rev-vdW-DF2 predicts that adsorbed O atom on I-precovered Mo(110), I precoverage 6.2 × 10¹⁴ cm⁻² (slab cell with a surface area of 1.12 nm²) has a shortest bond from adsorbate O to surface Mo of 2.03 Å.